Calculated properties

- Ni9AuSi2 [P4/mmm]: SevenNet-l3i5 (machine-learned potential) volume 11 Å³ per atom